compound & symmetry & case & method & remark & result \\
\hline
Sc2GeSe4 & Fd-3m & Ge on Sc's site, in the growth that favours it most & r²SCAN+rVV10 with HSE06 band edges & - & defect formation energy ΔH_D,q (q = -1, E_F = E_V) 0.41 eV \\
LiCuCO3 & P21/c & Cu vacancy, in the growth that favours it most & r²SCAN with HSE06 band edges & further charges may be stable & defect formation energy ΔH_D,q (q = 0, E_F = E_V) 0.12 eV; defect formation energy ΔH_D,q (q = -1, E_F = E_V) 1.13 eV \\
monoclinic GaAl₂Sb₃ & Cc & antimony on the aluminum site, Wyck. 4a, frac. coords. 0.0 0.42 1.0, most defect-favoring growth limit & r²SCAN+rVV10 with HSE06 band edges & - & defect formation energy ΔH_D,q (q = -4, E_F = E_V) 8.38 eV \\
hexagonal Tb₃CuSiSe₇ & P6₃ & silicon-site vacancy, at the chemical potential limit most favorable to the defect & r²SCAN with HSE06 band edges & further charges may be stable & defect formation energy ΔH_D,q (q = 0, E_F = E_V) 2.35 eV; defect formation energy ΔH_D,q (q = -2, E_F = E_V) 4.32 eV; defect formation energy ΔH_D,q (q = -3, E_F = E_V) 5.85 eV; defect formation energy ΔH_D,q (q = -4, E_F = E_V) 7.21 eV \\